Calculated properties

r2SCAN gives La₆RhIr₂Pt (R3) an average net Bader charge per La atom of 1.25 e, an average net Bader charge per Rh atom of -1.75 e, an average net Bader charge per Ir atom of -1.98 e and an average net Bader charge per Pt atom of -1.78 e.

r2SCAN predicts that Ag5ZnGa2 (Pbam) has an average net Bader charge per Ag atom of -0.14 e, an average net Bader charge per Zn atom of 0.28 e and an average net Bader charge per Ga atom of 0.20 e.

r2SCAN predicts that Rh₂HfGe (I4/mmm) has an average net Bader charge per Rh atom of -0.79 e, an average net Bader charge per Hf atom of 1.71 e and an average net Bader charge per Ge atom of -0.13 e.

r2SCAN gives Ag₃Au₂Zn₈ (R3̄m) an average net Bader charge per Ag atom of -0.11 e, an average net Bader charge per Au atom of -0.61 e and an average net Bader charge per Zn atom of 0.19 e.

r2SCAN+rVV10 gives C₄H₃NO₃ (P2₁/c) an average net Bader charge per C atom of 1.03 e, an average net Bader charge per H atom of 0.28 e, an average net Bader charge per O atom of -1.21 e and an average net Bader charge per N atom of -1.35 e.

r2SCAN gives YbPtZn (Pnma) an average net Bader charge per Yb atom of 1.43 e, an average net Bader charge per Pt atom of -1.59 e and an average net Bader charge per Zn atom of 0.16 e.

r2SCAN predicts that YPtAu₂ (I4/mmm) has an average net Bader charge per Y atom of 1.83 e, an average net Bader charge per Pt atom of -0.81 e and an average net Bader charge per Au atom of -0.51 e.

r2SCAN predicts that FeNi₂GaN (P4/mmm) has an average net Bader charge per Fe atom of 0.63 e, an average net Bader charge per Ni atom of 0.26 e, an average net Bader charge per Ga atom of 0.19 e and an average net Bader charge per N atom of -1.33 e.